Computed values

When substitutional copper on the silver site (Cu_Ag) in MgIrAgIn (space group F-43m) (site fraction 1/8) is calculated with r²SCAN, the substitution energy is 0.1 eV.

When Ir2PtGe4 (space group C2/m) is calculated with GGA-PBEsol, the formation energy from the elements is -0.3 eV/atom.

When Zn3CdGa2N2O4 (space group P1) is calculated with SevenNet-l3i5 (machine-learned potential), the Hill-averaged shear modulus G_H is 49.04 GPa, the aggregate Young's modulus Y (VRH) is 130.9 GPa, the highest phonon frequency at q = 0 for the cell used in the calculation is 669.6 cm-1, the mixing energy relative to Zn2GaNO2 and Cd2GaNO2 in the Cmc21 structure is 6.228 meV per atom, the Hill-averaged Poisson ratio is 0.335 and the polycrystalline longitudinal elastic wave velocity v_l is 5.835 km/s.

We ran LDA on K8Na3Tl13 (space group R-3m) (remark: doubtful: it includes the strain energy of another functional's geometry) and found that its formation energy from the elements is -0.2 eV/atom.